DFT results

Within DFT-PBEsol, Ca4SbAsSe (space group P3m1) (remark: doubtful) is found to have a directionally averaged hole effective mass (harmonic mean) of 4.211 m₀. Within rVV10, a 2D form of hexagonal ordered In0.5Ga0.5S (space group P6_3mc) (3 ML) is found to have a directionally averaged hole effective mass (harmonic mean) of 2.582 m₀. Within DFT-PBE, GaAl4As3Sb2 (space group R3m) is found to have a directionally averaged hole effective mass (harmonic mean) of 0.142 m₀, a VRH shear modulus G of 34.65 GPa, a VRH-averaged elastic modulus E of 86.60 GPa, an elastic constant C11 of 109.3 GPa and an elastic constant C12 of 34.13 GPa. A sheet of Bi2Sb4Se3Te6 (space group C2/m) (2 layers) was studied in PBE+D3(BJ), where its directionally averaged hole effective mass (harmonic mean) equals 0.244 m₀. Within DFT-PBEsol, monoclinic AlCu3In2O6 (space group C2/m) (remark: doubtful) is found to have a directionally averaged hole effective mass (harmonic mean) of 2.924 m₀. Within DFT-r2SCAN, a 2D form of hexagonal MoSeTe (space group P6_3mc) (2 ML) (remark: doubtful) is found to have a directionally averaged hole effective mass (harmonic mean) of 1.984 m₀. Within SCAN, tetragonal BaMoO8PbW (space group I-4) is found to have a directionally averaged hole effective mass (harmonic mean) of 2.841 m₀ and a ΔH_mix relative to Pb2MoWO8 (I-4) and Ba2MoWO8 (I-4) of 8.938 meV per atom. Li3In2CoO6 (space group C2/m) was studied in PBE+U (remark: doubtful), where its directionally averaged hole effective mass (harmonic mean) equals 1.880 m₀. Within DFT-PBEsol, rhombohedral Li2Na2Nb3O12Ta (space group R3) is found to have a directionally averaged hole effective mass (harmonic mean) of 2.646 m₀ and a ΔH_mix relative to NaLiTa2O6 (R3) and NaLiNb2O6 (R3) of 1.280 meV per atom. monoclinic BiSb2ScSe2Te4 (space group Pm) was studied in DFT-PBE (remark: doubtful), where its directionally averaged hole effective mass (harmonic mean) equals 0.406 m₀. monoclinic AsPS3 (space group P2_1/c) was studied in r2SCAN+D4, where its directionally averaged hole effective mass (harmonic mean) equals 1.145 m₀. orthorhombic Mg3Se2Te (space group Cmc2_1) was studied in DFT (LDA), where its directionally averaged hole effective mass (harmonic mean) equals 0.483 m₀ and its ΔH_mix relative to MgTe (P63mc) and MgSe (P63mc) equals 6.340 meV per atom. rhombohedral AlGa4S12Sc3 (space group R3) was studied in DFT-PBE, where its directionally averaged hole effective mass (harmonic mean) equals 0.618 m₀ and its ΔH_mix relative to ScGaS3 (R3c) and AlGaS3 (R3c) equals 5.544 meV per atom. Within DFT (LDA), monoclinic As2Se3 (space group C2/m) is found to have a directionally averaged hole effective mass (harmonic mean) of 0.194 m₀. Within DFT-r2SCAN, monoclinic GeO12Si2Sn3 (space group P2) (remark: doubtful) is found to have a directionally averaged hole effective mass (harmonic mean) of 3.173 m₀. Within DFT-PBEsol, orthorhombic Cd2F8MgZn (space group Immm) (remark: doubtful) is found to have a directionally averaged hole effective mass (harmonic mean) of 2.286 m₀. Within DFT-PBEsol, triclinic S2Se2SiSn (space group P1) (remark: doubtful) is found to have a directionally averaged hole effective mass (harmonic mean) of 0.650 m₀. Within r2SCAN+D3(BJ), orthorhombic ordered Cd0.25Zn0.75O (space group Amm2) is found to have a directionally averaged hole effective mass (harmonic mean) of 0.414 m₀. rhombohedral Li4NbO12Ta3 (space group R3) was studied in DFT-PBEsol (remark: doubtful), where its directionally averaged hole effective mass (harmonic mean) equals 2.715 m₀. Within DFT-PBE, rhombohedral PbSSnTe (space group R3m) (remark: doubtful: the gap is so narrow that the bands may be inverted) is found to have a directionally averaged hole effective mass (harmonic mean) of 0.101 m₀. trigonal Br5ClCu6 (space group P31m) was studied in DFT-PBE, where its directionally averaged hole effective mass (harmonic mean) equals 0.556 m₀ and its ΔH_mix relative to CuCl (P63mc) and CuBr (P63mc) equals 1.825 meV per atom. Within DFT-r2SCAN, rhombohedral Lu2O3 (space group R-3c) is found to have a directionally averaged hole effective mass (harmonic mean) of 1.461 m₀ and a highest phonon frequency at q = 0 for the cell used in the calculation of 614.7 1/cm. Within DFT-PBE, triclinic HfO12Si3Ti2 (space group P1) (remark: doubtful) is found to have a directionally averaged hole effective mass (harmonic mean) of 3.120 m₀. tetragonal AuClCsI2 (space group I4/mmm) was studied in DFT-r2SCAN, where its directionally averaged hole effective mass (harmonic mean) equals 0.133 m₀.